Crystal	Symmetry	Method	Density ρ [g cm⁻³]	E_hull (compound itself excluded from the hull) [meV atom⁻¹]	Energy of cohesion [eV atom⁻¹]	Density of states at the Fermi energy [per eV per atom]
Ir1 Lu1 O4	Cmc2_1, #36	DFT-r2SCAN	9.64	149	5.76	0.15
Mn1 N2 Zn1	P1, #1	DFT-r2SCAN	5.51	83	3.79	0.14